Task: estimate the r²SCAN result for the (010) surface of FePd3Cd (space group Cmmm).
Answer: work function 4.51 eV